DFT results

According to r2SCAN+rVV10, polar orthorhombic Hf0.5Zr0.5O2 (space group 29) with cation-site Y at 6.25% and compensating O vacancies on 1.56% of the O sublattice (epitaxial constraint: polar phase (111), biaxial strain +2%, orientation of lowest energy for this phase, 1 SQS, Hf15Zr15Y2O63) has a mean Bader charge on Y atoms of 2.25 e, a mean Bader charge on Hf atoms of 2.73 e, a mean Bader charge on Zr atoms of 2.69 e and a mean Bader charge on O atoms of -1.36 e.